First-principles data

compound, symmetry, case, method, electronic density of states near the Fermi level (within about 0.2 eV) [states/eV per atom]
Sc2PdCu2, -, "(110) film, about 12 Å thick (on the ordered crystal's own axes), with Ag for the outermost Cu", HSE12, 0.406
Cu1 Pt2 Si2 Sr1(10-10) surface, "P-3m1, No. 164", 14.4 Å film, HSEsol, 0.333